- monoclinic Ba4AuPSeS (Pm): PET-OMAD-S (machine-learned potential) heat of formation -1.38 eV/atom
- orthorhombic Cs2HgTe2 (Ibam): MACE-MPA-0+D3(BJ) (machine-learned potential) heat of formation -0.77 eV/atom
- trigonal Ti2Ni3Si4 (P-3m1): PET-OMat-S (machine-learned potential) heat of formation -0.38 eV/atom
- YInO3 (P63cm): r²SCAN+D3(BJ) heat of formation -2.91 eV/atom
- Mg3RhAl3Si2 (P-62m): LDA (remark: doubtful: it includes the strain energy of another functional's geometry) heat of formation -0.36 eV/atom
- BaSr2V3O9 (P-3m1): SCAN+rVV10 (remark: doubtful: it includes the strain energy of another functional's geometry) heat of formation -3.12 eV/atom
- orthorhombic Ti3NbAl6Pt6 (Pmm2): r²SCAN+D3(BJ) heat of formation -0.77 eV/atom
- monoclinic ordered Sr0.5Ca1.5Cd2P3 (Cm): HSE06 heat of formation -0.78 eV/atom
- Sb4As2TeS3 (Cm): LDA (remark: doubtful: it includes the strain energy of another functional's geometry) heat of formation -0.19 eV/atom
- orthorhombic Fe4Pd2Pt3 (Fmm2): PBEsol heat of formation -0.09 eV/atom
- cubic NbIr3 (Pm-3m): SCAN+rVV10 (remark: doubtful: it includes the strain energy of another functional's geometry) heat of formation -0.74 eV/atom
- tetragonal Cs2NbCl4I2 (I4/mmm): optB88-vdW (remark: doubtful: it includes the strain energy of another functional's geometry) heat of formation -1.79 eV/atom
- orthorhombic Sr4Cu3NiGe2Si2 (Fmm2): MACE-MPA-0 (machine-learned potential) heat of formation -0.36 eV/atom
- orthorhombic Ga2GeO5 (Pnnm): MACE-MPA-0 (machine-learned potential) heat of formation -1.95 eV/atom
- rhombohedral ordered Nb3Mo3PbSi0.5Ge0.5 (R3): r²SCAN heat of formation -0.09 eV/atom
- cubic CrIrGa2 (Fm-3m): r²SCAN (remark: doubtful: it includes the strain energy of another functional's geometry) heat of formation -0.35 eV/atom